Simulation summary

| formula | symmetry | system | functional | remark | result |
|---|---|---|---|---|---|
| Rb2PtH4 | I4/mmm | - | PBEsol | - | atomic volume 20.2 Å3/atom |
| In2TaNbP4I4 | - | two-dimensional crystal | LDA | doubtful | ionization potential 5.72 eV |
| TiCrC2 | R-3m | - | PBEsol | - | wavenumber of the lowest-lying optical phonon at the Brillouin zone centre (negative if imaginary) 177.7 cm-1 |
| Janus SnSSe | P3m1 | +1.6% biaxial (0001) strain at constant perpendicular cell length | GW (G0W0@PBE) | - | calculated smallest direct gap 1.480 eV |
| GeSi3C3Sn | C2 | biaxial ε∥ = +3%, (001) plane | PBEsol | - | distance from tin to the furthest atom in its first coordination sphere 2.517 Å; out-of-plane strain ε⊥ for the (001) orientation -1.864 % |
| WS3 | P-421m | at 1 GPa | PBE+D3(BJ) | - | me* 1.24 mₑ |
| Sr2GaTaO6 | I4/m | biaxial ε∥ = -0.5%, (001) plane | PBE | - | calculated smallest direct gap 4.088 eV |
| Fe3CoNi8 | Pmmm | - | MACE-MPA-0 (machine-learned potential) | - | wavenumber of the lowest-lying optical phonon at the Brillouin zone centre (negative if imaginary) 110.8 cm-1 |